Simulation summary

formula, symmetry, functional, bulk modulus B_0 [GPa]
zirconium platinum selenide (Zr3PtSe8), P-3m1, rVV10, 38
titanium cobalt boride (TiCo3B), Pm-3m, MACE-MPA-0 (machine-learned potential), 195